DFT results

DFT (r2SCAN) run on rocksalt lanthanum monotelluride (Fm-3m, #225) finished: ΔE_f = -1.84 eV atom⁻¹; vs observed: formation enthalpy = -279.2 kJ/mol (298 K, Knudsen effusion mass spectrometry)
PET-OMAD-S (machine-learned potential) run on CdSSe2Sn2 (P3m1, #156) finished: atomic volume = 24.0 Å³/atom
DFT-PBE run on SSn3Te2 (P-3m1, #164), ε = +2% along [0001], all other strain components zero (remark: without LO-TO splitting) finished: highest phonon wavenumber at q = 0 (without LO–TO splitting) = 167 1/cm
hybrid DFT (HSE06) run on rubidium yttrium cadmium nitride RbYCdN2 (P-4m2, #115) finished: calculated band gap E_g = 1.01 eV
DFT-PBE run on Y3Fe3Ga4Al4 (Immm) finished: maximum local spin moment = 2.290 Bohr magnetons
PBE+rVV10L run on bismuth indium selenide BiInSe3, sheet, in-plane strain: +3%, biaxial (remark: doubtful) finished: ionisation energy = 5.98 eV
DFT-PBEsol run on hafnium vanadium silicide HfV3Si8 (Amm2, #38), ε_[001] = -1.5%, uniaxial finished: lattice constant a = 7.199 Å, b = 3.469 Å, lattice parameter c = 12.92 Å, ρ = 5.722 g/cc, avg. NN distance r_NN = 2.461 Å, minimum first-shell coordination distance d_min of Hf = 2.628 Å
DFT-PBE run on lithium silver fluoride Li4AgF5 (R-3m, #166) finished: lattice constant a = 2.929 Å, lattice parameter c = 38.76 Å, ρ = 3.989 g/cc, avg. NN distance r_NN = 2.087 Å, minimum first-shell coordination distance d_min of Ag = 2.505 Å, longest center-to-vertex distance in the Ag coordination polyhedron = 2.505 Å
DFT (LDA) run on V-Ni compound V2Ni (Fm-3m, #225), P = 3 GPa finished: atomic volume = 13.4 Å³/atom
rSCAN run on barium titanium ruthenium oxide Ba2TiRuO6 (P4/mmm, #123), +0.5% biaxial strain parallel to (100) finished: electronic DOS in a window of about ±0.2 eV centered on the Fermi energy = 0.416 states/eV per atom
DFT-PBEsol run on CdMoO6Se, sheet, in-plane strain: +1.5%, biaxial finished: electron affinity χ = 5.11 eV
PET-OMat-S (machine-learned potential) run on Heusler AlFe2Mn (remark: not the ground state) finished: atomic volume = 11.5 Å³/atom